We ran r2SCAN+rVV10 on an isolated slab with 5 metal-atom layers built from bulk P42/nmc ZrO₂ in the (101) orientation (Miller indices referred to a 3.6 × 3.6 × 5.2 Å cell, NH substituted for O, 4 per 45 Å² surface cell on each side) (remark: not checked against measurements) and found that its surface stress along the cell's 7.19 Å edge (positive if tensile) is 1.70 N/m, its surface stress perpendicular to the cell's 7.19 Å edge (positive if tensile) is 2.23 N/m and its magnitude of the shear surface stress along the cell's 7.19 Å edge is 0.12 N/m.